Crystal & Symmetry & System & Theory & Formation energy [eV] \\
\hline
hexagonal ordered W$_{0.25}$Mo$_{0.75}$N & P$\bar{6}$m2, #187 & neutral tungsten vacancy (V$_{\mathrm{W}}$), 32 atoms per supercell, pure elements as reference & GGA-PBEsol & 1.0 \\